Calculations on orthorhombic Ca₂NiPtIn₄ intermetallic (space group Amm2, no. 38) with r2SCAN yield a lowest zone-centre optic mode frequency (negative when imaginary) of 74.00 cm⁻¹.

Calculations on monoclinic barium calcium tungsten oxide Ba₂CaWO₆ (space group C2/m, no. 12) (+1% uniaxial strain along [001]) with PBEsol yield a lowest zone-centre optic mode frequency (negative when imaginary) of 41.79 cm⁻¹, a mean high-frequency relative permittivity of 4.582 and a mean long-wavelength refractive index of 2.140.

With PBEsol, we obtain for tetragonal Ir₂PtNi intermetallic (space group I4̄m2, no. 119) (-0.75% biaxial strain in the (001) plane) a lowest zone-centre optic mode frequency (negative when imaginary) of 141.6 cm⁻¹.

Calculations on hexagonal francium lutetium telluride FrLuTe₂ (space group P6₃/mmc, no. 194) with optB86b-vdW yield a lowest zone-centre optic mode frequency (negative when imaginary) of 27.04 cm⁻¹.

Calculations on tetragonal AuLa₂LiO₂Te₂ (space group P4̄m2, no. 115) with MACE-MPA-0 (machine-learned potential) yield a lowest zone-centre optic mode frequency (negative when imaginary) of 30.40 cm⁻¹.

Calculations on tetragonal calcium lead tin telluride CaPb₂SnTe₄ (space group P4/mmm, no. 123) (+2.4% biaxial strain in the (001) plane) with PBEsol yield a lowest zone-centre optic mode frequency (negative when imaginary) of -36.14 cm⁻¹.

With rVV10, we obtain for trigonal ordered GaTe₀.₂₅S₀.₇₅ (space group P3m1, no. 156) (-2.25% biaxial strain in the (0001) plane) a lowest zone-centre optic mode frequency (negative when imaginary) of 19.68 cm⁻¹.

With HSE06, we obtain for orthorhombic Fe₅Ir intermetallic (space group Cmmm, no. 65) a lowest zone-centre optic mode frequency (negative when imaginary) of 143.6 cm⁻¹.

With LDA, we obtain for cubic LiScAuAl intermetallic (space group F4̄3m, no. 216) a lowest zone-centre optic mode frequency (negative when imaginary) of 182.8 cm⁻¹ and an optical anisotropy Δn (n_e − n_o) of 0.000.

With PET-OMat-S (machine-learned potential), we obtain for tetragonal Mg₂GeSe₄ (space group I4̄2m, no. 121) a lowest zone-centre optic mode frequency (negative when imaginary) of 59.72 cm⁻¹.

Calculations on hexagonal WTaRh₆ intermetallic (space group P6̄m2, no. 187) with MACE-MPA-0 (machine-learned potential) yield a lowest zone-centre optic mode frequency (negative when imaginary) of 99.77 cm⁻¹.

With r2SCAN, we obtain for monoclinic Ga₂InBSb₄ (space group Pm, no. 6) (+3% biaxial strain in the (001) plane) a lowest zone-centre optic mode frequency (negative when imaginary) of 41.28 cm⁻¹.

With PBEsol, we obtain for monoclinic lead zirconium oxide PbZrO₃ (space group P2₁/m, no. 11) a lowest zone-centre optic mode frequency (negative when imaginary) of 47.59 cm⁻¹, a mean high-frequency relative permittivity of 6.463 and a mean long-wavelength refractive index of 2.542. In experiments on PbZrO3 (Pbam), the electronic permittivity is 4.8 and the refractive index is 2.2 (at 589 nm, greatest principal value).

With PBEsol, we obtain for tetragonal HfTi₂Al₄ intermetallic (space group I4/mmm, no. 139) a lowest zone-centre optic mode frequency (negative when imaginary) of 99.46 cm⁻¹, a ρ_ab (phonon-limited, 300 K) of 42.55 μΩ·cm, a c-axis resistivity due to electron-phonon scattering at 300 K of 20.86 μΩ·cm, an EPC constant λ of 0.381 and a conduction-electron mean free path at 300 K of 4.409 nm.

With rVV10, we obtain for trigonal MoTiSeTe₃ (space group P3m1, no. 156) a lowest zone-centre optic mode frequency (negative when imaginary) of 20.19 cm⁻¹.

With PBEsol, we obtain for rhombohedral CdB₂SiO₆ (space group R3̄, no. 148) (on the lattice of CdB2GeO6) a lowest zone-centre optic mode frequency (negative when imaginary) of 123.8 cm⁻¹, a mean high-frequency relative permittivity of 3.569, a mean long-wavelength refractive index of 1.889 and an optical anisotropy Δn (n_e − n_o) of -0.111.